First-principles data

- TiSi2 in Fddd, single additional S atom, on the Si sublattice, displacing the host Si, axes ordered a < b < c: r2SCAN distance from the S defect atom to the nearest Si site of the perfect lattice 0.05 Å